DFT results

vacuum-separated HfO2 (111) slab containing 8 cation planes and constructed from the non-centrosymmetric orthorhombic structure (space group Pca2_1), bulk P along [001], H2O surface density of 4 per 45 Å² on each of the two faces
functional: r2SCAN+rVV10
remark: not checked against measurements
cation layer 1 effective coordination number (layers numbered from the +P face): 6.4
cation layer 2 effective coordination number (layers numbered from the +P face): 6.6
cation layer 3 effective coordination number (layers numbered from the +P face): 6.6
cation layer 4 effective coordination number (layers numbered from the +P face): 6.6
cation layer 5 effective coordination number (layers numbered from the +P face): 6.6
cation layer 6 effective coordination number (layers numbered from the +P face): 6.6

a free-standing (110) film of 6 cation layers cut from tetragonal (P42/nmc) ZrO2, indexed on a 3.6 × 3.6 × 5.2 Å cell, with 1 × (3 O replaced by 2 N) on each face per 26 Å² cell
functional: r2SCAN+rVV10
remark: not checked against measurements; it may have no barrier to the lower form; only metastable
effective coordination number (ECN) in cation layer 1, counting from the face with higher E_vac: 4.9
effective coordination number (ECN) in cation layer 2, counting from the face with higher E_vac: 6.3
effective coordination number (ECN) in cation layer 3, counting from the face with higher E_vac: 6.9
effective coordination number (ECN) in cation layer 4, counting from the face with higher E_vac: 6.7
effective coordination number (ECN) in cation layer 5, counting from the face with higher E_vac: 6.2
effective coordination number (ECN) in cation layer 6, counting from the face with higher E_vac: 4.8